First-principles data

| Crystal | Space group | System | Theory | E_C − E_D of the dopant (HSE06) [eV] |
|---|---|---|---|---|
| C6O2F4 | #14 | point defect N_C | the study of a defect in HSE06 (with r2SCAN+rVV10's lattice and size correction) | 2.14 |